| Formula | Space group | Functional | Result |
|---|---|---|---|
| Ir2TiAl | I4/mmm | r²SCAN | Ir 5d PDOS at EF (states/eV/Ir atom) 0.19; Ti 3d PDOS at EF (states/eV/Ti atom) 0.30; Al 3p PDOS at EF (states/eV/Al atom) 0.11 |
| CrMn2As4 | C2/m | r²SCAN | Cr 3d PDOS at EF (states/eV/Cr atom) 0.46; Mn 3d PDOS at EF (states/eV/Mn atom) 0.19; As 4s PDOS at EF (states/eV/As atom) 0.024; As 4p PDOS at EF (states/eV/As atom) 0.29 |
| Fe2N | P-1 | r²SCAN | Fe 3d PDOS at EF (states/eV/Fe atom) 0.61; N 2p PDOS at EF (states/eV/N atom) 0.096 |
| tetragonal Nb2WFe5B2 | P4/mbm | r²SCAN | Nb 4d PDOS at EF (states/eV/Nb atom) 0.58; W 5d PDOS at EF (states/eV/W atom) 0.37; Fe 3d PDOS at EF (states/eV/Fe atom) 0.54; B 2p PDOS at EF (states/eV/B atom) 0.14 |
| monoclinic Ba3Ag2Sn2 | C2/m | r²SCAN | Ba 5d PDOS at EF (states/eV/Ba atom) 0.52; Ag 4d PDOS at EF (states/eV/Ag atom) 0.032; Sn 5s PDOS at EF (states/eV/Sn atom) 0.017; Sn 5p PDOS at EF (states/eV/Sn atom) 0.85 |
| tetragonal CaScZrIr2 | I-4m2 | r²SCAN | Ca 3d PDOS at EF (states/eV/Ca atom) 0.23; Sc 3d PDOS at EF (states/eV/Sc atom) 0.44; Zr 4d PDOS at EF (states/eV/Zr atom) 0.67; Ir 5d PDOS at EF (states/eV/Ir atom) 0.21 |
| orthorhombic V4Cr3Ni | Pmmm | r²SCAN | V 3d PDOS at EF (states/eV/V atom) 0.72; Cr 3d PDOS at EF (states/eV/Cr atom) 0.39; Ni 3d PDOS at EF (states/eV/Ni atom) 0.36 |
| tetragonal GaSnSe2 | I4/mcm | r2SCAN+rVV10 | Ga 4s PDOS at EF (states/eV/Ga atom) 0.17; Ga 4p PDOS at EF (states/eV/Ga atom) 0.065; Sn 5s PDOS at EF (states/eV/Sn atom) 0.063; Sn 5p PDOS at EF (states/eV/Sn atom) 0.55; Se 4p PDOS at EF (states/eV/Se atom) 0.094 |
| tetragonal Co2TiIn | P4/mmm | r²SCAN | Co 3d PDOS at EF (states/eV/Co atom) 0.46; Ti 3d PDOS at EF (states/eV/Ti atom) 0.47; In 5s PDOS at EF (states/eV/In atom) 0.020; In 5p PDOS at EF (states/eV/In atom) 0.30 |
| tetragonal ZrPd4Zn2Ga | P4/mmm | r²SCAN | Zr 4d PDOS at EF (states/eV/Zr atom) 1.10; Pd 4d PDOS at EF (states/eV/Pd atom) 0.22; Zn 3d PDOS at EF (states/eV/Zn atom) 0.009; Ga 4s PDOS at EF (states/eV/Ga atom) 0.094; Ga 4p PDOS at EF (states/eV/Ga atom) 0.37 |
| tetragonal CsAmTe4 | P4/nbm | r2SCAN+rVV10 | Am 6d PDOS at EF (states/eV/Am atom) 0.16; Am 5f PDOS at EF (states/eV/Am atom) 1.71; Te 5s PDOS at EF (states/eV/Te atom) 0.004; Te 5p PDOS at EF (states/eV/Te atom) 0.24 |
| tetragonal MnAu4Al2 | I4/mmm | r²SCAN | Mn 3d PDOS at EF (states/eV/Mn atom) 0.32; Au 5d PDOS at EF (states/eV/Au atom) 0.068; Al 3p PDOS at EF (states/eV/Al atom) 0.25 |